Simulation summary

## otherwise H-covered Si(110), band of the bend of SiH bonded to three Si (4 modes per cell) at the reacting site before the step SiH2Cl2(g) → SiHCl2* + H* (at two bonded surface atoms (bare Si and bare Si)), 1.3 nm² cell
PBEsol results
harmonic vibrational frequency (intensity-weighted average): 595 cm^-1

## (101) surface of α-cristobalite SiO₂ with 4.9 Q³ silanols/nm², band of the Si-O stretch of OH bonded to Hf and Si (mixed with the motion of the slab's own bonds; one mode per cell) at the reacting site after the step O-HfCl3* + NH3 → O-HfCl2(NH2)* + HCl (earlier: HfCl4 binds at O-H and loses Cl as HCl), computational cell 1.6 nm² in area
r2SCAN+rVV10 results
remark: such values missed their lab check in r2SCAN+rVV10; the product may have lower forms
harmonic vibrational wavenumber ν̃: 836 cm^-1
harmonic vibrational frequency upon H-to-D isotopic substitution: 852 cm^-1